Calculated properties

1. C1 N1 Ta1 Ti1 (P31m, trigonal): r²SCAN cell volume per atom 11.4 A^3/atom
2. Ir2 La1 Ta2 (I4/mmm, tetragonal): GGA-PBEsol cell volume per atom 20.8 A^3/atom
3. Ba4 Ga5 In1 Si2 (Imm2, orthorhombic): r²SCAN cell volume per atom 28.9 A^3/atom
4. Ca1 O8 Te1 Zr2 (Cmmm, orthorhombic), +1.5% (001) biaxial strain: GGA-PBEsol cell volume per atom 13.0 A^3/atom
5. zincblende magnesium selenide, +1.5% (111) biaxial strain: PBEsol+D3 cell volume per atom 26.4 A^3/atom
6. Br1 Ca2 I5 K2 (P1, triclinic): HSE cell volume per atom 44.5 A^3/atom
7. Mg3 Se1 Sn1 Te3 (Pmm2, orthorhombic): GGA-PBEsol cell volume per atom 34.1 A^3/atom
8. Ti6SiAs (Pm-3): r²SCAN-L cell volume per atom 15.6 A^3/atom
9. Li2MgH4 (I4/mmm): SevenNet-0 (machine-learned potential) cell volume per atom 10.5 A^3/atom
10. Ag2 Br1 F3 Pd1 (Amm2, orthorhombic): GGA-PBEsol cell volume per atom 17.3 A^3/atom
11. Ga2 O5 Zn2 (R3m, rhombohedral), +1.5% (101̄0) biaxial strain: r²SCAN cell volume per atom 11.0 A^3/atom
12. Mg1 O2 Zn1 (I4₁/amd, tetragonal), -2.25% (001) biaxial strain: GGA-PBEsol cell volume per atom 9.3 A^3/atom